Simulation summary

crystal & theory & ΔE_v (film relative to the substrate) [eV] & ΔE_c (film relative to the substrate) [eV] \\
\hline
hexagonal MoTe2(0001) covered by monoclinic Sc2Si2O7(010) & r2SCAN+rVV10 with HSE06 band edges & -2.12 & 3.06 \\
R-3m Bi2GeTe4(0001) on Fm-3m BaF2(111) & r2SCAN+rVV10 with HSE06 band edges & 3.83 & -4.66 \\